Calculated properties

Sc3TcGa2 (space group Cmmm) was studied in r²SCAN, where its bulk modulus B equals 101 GPa.